Simulation summary

G0W0+BSE run on rhombohedral Li₇TaO₆ (space group R3), +2.4% strain applied along the [0001] axis finished: binding energy of the lowest direct exciton = 1.928 eV, energy of the lowest bright exciton = 5.290 eV, refractive index at 589 nm with excitons = 1.901
r2SCAN run on rhombohedral GaB₃N₃As (space group R3m), at the lattice parameters of AlB₃N₃As finished: density of states within about 0.2 eV of the Fermi level = 0.081 states/eV per atom
WC run on Li2MgZnN2 (space group R3m) finished: mean electron effective mass = 0.19 electron masses
r²SCAN+SOC run on TiZnRhGa (space group I-4m2) finished: volume = 14.2 Å³ per atom
SevenNet-l3i5 (machine-learned potential) run on trigonal SrLaAg₂Si₂ (space group P3̄m1) finished: elastic constant C44 = 24.79 GPa, Poisson's ratio (Hill average) = 0.313, longitudinal speed of sound in a polycrystal = 3.868 km/s, transverse speed of sound in a polycrystal = 2.019 km/s, elastic Debye temperature = 231.4 K
r²SCAN+rVV10 run on monoclinic SnSTe (space group C2/m), (100)-plane biaxial strain: +0.8% finished: volume = 29.0 Å³ per atom
PET-OMAD-S (machine-learned potential) run on cubic Zr₂RuRh (space group Fm3̄m) finished: volume = 17.0 Å³ per atom
HSE06 run on hexagonal InLuZn (space group P6̄2m) (remark: without LO-TO splitting) finished: highest zone-center phonon frequency = 188 cm⁻¹
LDA run on rhombohedral ZrCoSi₂ (space group R3̄m) (remark: without LO-TO splitting) finished: highest zone-center phonon frequency = 413 cm⁻¹
r2SCAN run on rhombohedral NaMoCl₆ (space group R3̄), +1% strain applied along the [0001] axis (remark: without LO-TO splitting) finished: highest zone-center phonon frequency = 360 cm⁻¹
PBEsol run on trigonal GaBP₂ (space group P3m1) finished: shear modulus (Hill average) = 81.76 GPa, Young's modulus (Hill average) = 197.1 GPa, elastic constant C11 = 218.0 GPa, elastic constant C12 = 51.93 GPa, elastic constant C13 = 40.64 GPa
PET-OMAD-S (machine-learned potential) run on orthorhombic HfAlSi (space group Fdd2) finished: volume = 16.8 Å³ per atom
LDA run on monoclinic In₂Al₂SSe₃ (space group Cm) finished: hole mass (harmonic mean over directions) = 0.299 m_e, shear modulus (Hill average) = 16.88 GPa, Young's modulus (Hill average) = 42.63 GPa, highest zone-centre vibration of the computed cell = 383.2 cm⁻¹, Poisson's ratio (Hill average) = 0.263
PET-OMAD-S+D3(BJ) (machine-learned potential) run on pyrochlore Sc2Si2O7 (space group Fd-3m), at 4 GPa finished: lowest optical phonon at the zone centre (negative if imaginary) = 84.72 cm⁻¹
GFN1-xTB (tight binding) run on orthorhombic GaB₃N₂P₂ (space group Imm2) (remark: without LO-TO splitting) finished: highest zone-center phonon frequency = 1209 cm⁻¹
rVV10 run on trigonal Ge₆SSeTe₄ (space group P3m1), -3% (0001) biaxial strain, out-of-plane dimension fixed finished: calculated band gap = 0.21 eV
SCAN run on tetragonal ZrPS (space group P4/nmm) finished: density of states within about 0.2 eV of the Fermi level = 0.297 states/eV per atom
PET-MAD-S 1.6 (machine-learned potential) run on tetragonal RbCl₂F (space group P4/mmm) finished: volume = 26.9 Å³ per atom
PET-MAD-S 1.6 (machine-learned potential) run on monoclinic YLu₃C₂F₄ (space group Cm) finished: bulk modulus = 64 GPa
r2SCAN run on LaSc2Mg3 (space group P4/mmm) finished: resistivity times mean free path, ρλ (along c) = 26.51 10⁻¹⁶ Ω m²
PBEsol run on cubic HfAuIn (space group F4̄3m) finished: bulk modulus = 127 GPa
PBEsol+DMFT run on TiTaInC (space group P-6m2) finished: largest lasting moment of a d shell in the paramagnet = 0.061 μB, largest instantaneous moment of a d shell = 1.557 μB, mass enhancement of the quasiparticles = 1.071
HSE06 run on triclinic ZnTiO₃ (space group P1̄), (001)-plane biaxial strain: +2% finished: calculated band gap = 4.96 eV [measured: unstrained ZnTiO3 (R-3): band gap 3.1 eV]
AM05 run on Na2NiZnO4 (space group P2/m) finished: density of states within about 0.2 eV of the Fermi level = 0.402 states/eV per atom
r2SCAN run on cubic TaNi₅ (space group F4̄3m), +1.2% strain applied along the [111] axis finished: calculated band gap = 0.00 eV
r²SCAN0 run on YSc4AlN6 (space group P-3m1) finished: calculated band gap = 1.97 eV
HSE06+D3 run on As4Se3Te3 (space group Cm), on the lattice of Sb4Se3Te3 finished: calculated band gap = 0.53 eV [measured: unstrained As2Se1.5Te1.5 (alloy, amorphous): optical gap 0.94 eV (optical absorption edge)]
LDA run on orthorhombic ordered Ga₀.₅Al₀.₅Sb (space group Pmn2₁) finished: volume = 28.1 Å³ per atom
HISS+SOC run on orthorhombic CaAuZn₂Sn (space group Fmm2) finished: volume = 21.5 Å³ per atom
vdW-DF-cx run on trigonal HfTi₂S₆ (space group P3̄1m), (0001)-plane biaxial strain: -0.5% finished: energy relative to the unstrained cell = 0.565 meV/atom, mean in-plane stress, positive in tension = -0.938 GPa
HSE06 run on CsTl2InCl6 (space group R3) finished: calculated band gap = 4.67 eV
r2SCAN run on monoclinic MgBeGe₂As₂P₂ (space group C2) finished: mean electron effective mass = 0.22 electron masses